Calculated properties

Co2AlGe (space group P4/mmm) / GAM / density of states within about 0.2 eV of the Fermi level: 0.310 states/eV per atom / mean Fermi velocity: 5.757 10⁵ m/s / spin polarisation near the Fermi level: 41.27 % / largest spin moment on one atom: 0.709 μB
W2MoGeC4 (space group P3m1), -1% biaxial strain in the (11-20) plane / HSE06 / density of states within about 0.2 eV of the Fermi level: 0.321 states/eV per atom / energy relative to the unstrained cell: 2.332 meV/atom / mean in-plane stress, positive in tension: -3.649 GPa
tetragonal BaAg3Ga (space group I4mm) / PBEsol+SOC / density of states within about 0.2 eV of the Fermi level: 0.515 states/eV per atom
monoclinic Rh3PtGa2 (space group P2/m), (001)-plane biaxial strain: +1% / HSE06 / density of states within about 0.2 eV of the Fermi level: 0.487 states/eV per atom / energy relative to the unstrained cell: 3.352 meV/atom / mean in-plane stress, positive in tension: 3.579 GPa
rhombohedral ordered PbSi1.5Ge2.5 (space group R3m) / HSE06 / density of states within about 0.2 eV of the Fermi level: 0.058 states/eV per atom
Mg2Pt4Pd2B (space group I4/mmm) / SCAN / density of states within about 0.2 eV of the Fermi level: 0.477 states/eV per atom
hexagonal ScCuSi (space group P6_3/mmc), (0001)-plane biaxial strain: +1.6% / rSCAN / density of states within about 0.2 eV of the Fermi level: 0.389 states/eV per atom / energy relative to the unstrained cell: 5.942 meV/atom / mean in-plane stress, positive in tension: 3.842 GPa
AgCu (space group Pm-3m), on the lattice of PdCu / LDA / density of states within about 0.2 eV of the Fermi level: 0.261 states/eV per atom / mean Fermi velocity: 13.22 10⁵ m/s
orthorhombic Ti2NbMoN2 (space group Imm2) / PBEsol / density of states within about 0.2 eV of the Fermi level: 0.863 states/eV per atom / shear modulus (Hill average): 72.80 GPa / Young's modulus (Hill average): 194.0 GPa / Drude plasma energy (mean over directions): 2.967 eV / resistivity times mean free path, ρλ (mean over directions): 12.85 10⁻¹⁶ Ω m² / Poisson's ratio (Hill average): 0.333
orthorhombic TiGaSi (space group Cmcm) / rVV10 / density of states within about 0.2 eV of the Fermi level: 0.528 states/eV per atom
orthorhombic Cu5Ge (space group Cmmm), same cell size and shape as Cu5Si / PBEsol+D3(BJ) / density of states within about 0.2 eV of the Fermi level: 0.299 states/eV per atom
Ni5Pb (space group Cmmm) / HSE06 (remark: doubtful: it relaxed to a cell whose proportions differ from the given one's by over 8%) / density of states within about 0.2 eV of the Fermi level: 0.282 states/eV per atom / spin polarisation near the Fermi level: -14.02 % / largest spin moment on one atom: 0.972 μB
hexagonal CeSH (space group P6_3/mmc), same cell size and shape as CeSeH / PBEsol / density of states within about 0.2 eV of the Fermi level: 2.253 states/eV per atom / spin polarisation near the Fermi level: 96.97 % / largest spin moment on one atom: 0.828 μB
TaRh2 (space group Cmmm), +1.6% biaxial strain in the (001) plane / r2SCAN / density of states within about 0.2 eV of the Fermi level: 0.431 states/eV per atom / energy relative to the unstrained cell: 8.584 meV/atom / mean in-plane stress, positive in tension: 5.771 GPa
tetragonal TiAu2 (space group I4/mmm), uniaxial [100] strain of +1.6% / PBEsol / density of states within about 0.2 eV of the Fermi level: 0.604 states/eV per atom / mean Fermi velocity: 2.071 10⁵ m/s / spin polarisation near the Fermi level: 27.63 % / largest spin moment on one atom: 0.240 μB / energy relative to the unstrained cell: -0.360 meV/atom / uniaxial stress, positive in tension: -0.326 GPa
MoNi3 (space group P63/mmc) / OFR2 / density of states within about 0.2 eV of the Fermi level: 1.016 states/eV per atom / energy relative to the I4/mmm structure: 33.74 meV/atom